{"formula": "Al3Sc", "sg": "Pm-3m", "case": "Ge solute atom at an Al lattice site, coherent TB on (111),, mirror twin, relative to the corresponding bulk site", "xc": "r2SCAN (VASP)", "remark": "not checked against measurements", "site energy (0.0 Å from the fault's middle, beside 8 Al and 4 Sc) [eV]": -0.110, "site energy (2.3 Å from the fault's middle, beside 8 Al and 4 Sc) [eV]": 0.039, "site energy (4.7 Å from the fault's middle, beside 8 Al and 4 Sc) [eV]": -0.009}